Calculated properties

With HSE06 on r²SCAN+rVV10 geometries, we obtain for layered hexagonal (held flat) AlN with Hf on 6.25% of the cation sites and compensating vacancies on 2.08% of the cation sites (clamped to the wurtzite phase's (0001) plane at +3% biaxial strain, one quasi-random Al44Hf3N48 cell) (remark: not checked against measurements) an energy relative to the wurtzite film of 164.3 meV per formula unit.